crystal; case; theory; remark; log₁₀ kub (s⁻¹), upper bound at T = 300 °C and p(N2) = 100 Pa
the gas-phase reaction W(C6H6)2 → W(cyclo[CCHCHCHCHCH])(C6H6) + H; -; a collision-limit estimate on r²SCAN-D4//PBE0-D3(BJ) with Lindemann falloff; not checked against measurements; -17.3
gas-phase reaction Ru(dmpd)2 → Ru(dmpd) + dmpd; dmpd: 2,4-dimethylpentadienyl; a collision-limit estimate on ωB97M-V//PBE0-D3(BJ) with Lindemann falloff; "not checked against measurements; unsure, as CCSD(T) disagrees"; -19.0
gas-phase reaction CH3C(CH2)NC(CH3)NC(CH3)CH3 → CH3C(CH2)NCCH3 + CH3C(CH3)N; -; a collision-limit estimate on CCSD(T)//PBE0-D3(BJ) with Lindemann falloff; not checked against measurements; -9.8
gas-phase reaction Ni(EtCp)2 → Ni(cyclo[C(CH2)CHCHCHCH])(EtCp) + CH3; -; a collision-limit estimate on r²SCAN-D4//PBE0-D3(BJ) with Lindemann falloff; not checked against measurements; -4.2
the gas-phase reaction Al(N(CH3)2)I2 → Al(N(CH3)2)I + I; -; a collision-limit estimate on ωB97M(2)//PBE0-D3(BJ) with Lindemann falloff; not checked against measurements; -14.2
gas-phase reaction AlH2(dmap) → AlH2 + dmap; dmap: 1-dimethylamino-2-propoxide; a collision-limit estimate on r²SCAN-D4//PBE0-D3(BJ) with Lindemann falloff; not checked against measurements; -28.4
the gas-phase reaction Mo((CH3)3CN)2(N(CH3)2)2 → Mo(CH3C(CH3)N)((CH3)3CN)(N(CH3)2)2 + CH3; -; a collision-limit estimate on ωB97M(2)//PBE0-D3(BJ) with Lindemann falloff; not checked against measurements; -6.3
the gas-phase reaction AlH2(iPr-amd) → AlH(iPr-amd) + H; iPr-amd: N,N'-diisopropylacetamidinate; a collision-limit estimate on r²SCAN-D4//PBE0-D3(BJ) with Lindemann falloff; not checked against measurements; -15.1
gas-phase reaction cymene → cyclo[C(C(CH3)2)CHCHC(CH3)CHCH] + H; cymene: p-cymene; a collision-limit estimate on PBE0-D3(BJ) with Lindemann falloff; not checked against measurements; -14.0
the gas-phase reaction Sc(N(CH3)2)3 → Sc(N(CH3)2)2(CH3N) + CH3; -; a collision-limit estimate on r²SCAN-D4//PBE0-D3(BJ) with Lindemann falloff; not checked against measurements; -7.6
gas-phase reaction Mo((CH3)3CN)2Cl2 → Mo((CH3)3CN)2Cl + Cl; -; a collision-limit estimate on ωB97M-V//PBE0-D3(BJ) with Lindemann falloff; not checked against measurements; -18.8
the gas-phase reaction Ru(Me-amd)2(CO)2 → Ru(Me-amd)2(CO) + CO; Me-amd: N,N'-dimethylacetamidinate; a collision-limit estimate on PBE0-D3(BJ) with Lindemann falloff; not checked against measurements; 2.1